DFT results

A (11-20) film of MoN (about 9 Å thick, with Ti for the outermost Mo) was studied in GGA-PBE, where its density of states N(E) averaged over approximately E_F ± 0.2 eV equals 0.452 states/eV per atom, its spin polarisation near the Fermi level equals 18.04 % and its maximum spin magnetic moment on a single atom equals 0.256 μB.
A (001)-oriented surface of FeCoSi4 (C2/m) (19.3 Å thick film) was studied in GGA-PBEsol (remark: doubtful), where its density of states N(E) averaged over approximately E_F ± 0.2 eV equals 0.565 states/eV per atom.
Within LDA, a (11-20)-oriented surface of AlB2-type CrB2 (7.4 Å thick film) is found to have a density of states N(E) averaged over approximately E_F ± 0.2 eV of 0.612 states/eV per atom, a spin polarisation near the Fermi level of -5.92 % and a maximum spin magnetic moment on a single atom of 0.816 μB.
Within GGA-PBEsol, a (110)-oriented surface of B2 NiAl (Pm-3m) (16.2 Å thick film) is found to have a density of states N(E) averaged over approximately E_F ± 0.2 eV of 0.485 states/eV per atom.
Within GGA-PBEsol, ScCoSn (Fmmm) is found to have a density of states N(E) averaged over approximately E_F ± 0.2 eV of 1.008 states/eV per atom, a Voigt–Reuss–Hill shear modulus of 22.75 GPa and an E_Hill of 63.89 GPa.
A (010)-oriented surface of Pt5NiSi3 (Amm2) (16.9 Å thick film) was studied in GGA-PBEsol, where its density of states N(E) averaged over approximately E_F ± 0.2 eV equals 0.244 states/eV per atom.
Within WC, the (010) surface of Ti2GeSi3 (P2/c) (8.3 Å film) is found to have a density of states N(E) averaged over approximately E_F ± 0.2 eV of 0.563 states/eV per atom.
Within GGA-PBEsol, In2NP (P3m1) is found to have a density of states N(E) averaged over approximately E_F ± 0.2 eV of 0.128 states/eV per atom.
Within r²SCAN, a (11-20)-oriented surface of ordered Mo0.5W0.5N (P-6m2) (8.5 Å thick film) is found to have a density of states N(E) averaged over approximately E_F ± 0.2 eV of 0.415 states/eV per atom.
zincblende FeN was studied in GGA-PBE (remark: doubtful), where its density of states N(E) averaged over approximately E_F ± 0.2 eV equals 0.665 states/eV per atom and its mean Fermi speed equals 3.588 10⁵ m/s.
A (010)-oriented surface of ordered W0.5Mo0.5 (Cmmm) (13.5 Å thick film) was studied in optB88-vdW, where its density of states N(E) averaged over approximately E_F ± 0.2 eV equals 0.722 states/eV per atom.
Within PW91, a (11-20)-oriented surface of PdNiAgIn2 (P3m1) (8.7 Å thick film) (remark: doubtful) is found to have a density of states N(E) averaged over approximately E_F ± 0.2 eV of 0.574 states/eV per atom.